Calculated properties

bare Si(100), with buckled dimers (p(2×2)) versus amorphous Si2N2O with 1.7 NH2, 3.4 OH and 3.4 NH per nm², initial uptake of Si2H6 with no inhibitor, gas-phase precursor at a pressure of 10 Pa / transition-state theory on rev-vdW-DF2//r²SCAN+rVV10 (no better than guessing on published processes) (remark: this method missed its lab check on sticking probabilities; first steps on ideal surfaces, not a film's selectivity; one patch of a glass that a learned potential made; the slab has a lower form; this approach missed its lab check on selectivity) / log10 of the ratio of the uptake rate on bare Si to that on Si$_{2}$N$_{2}$O at 400 °C: 8.4